Computed values

## AlB2-type magnesium diboride [P6/mmm, hexagonal]
vdW-DF-cx results
density of states within about 0.4 eV of the Fermi level: 0.230 states/eV per atom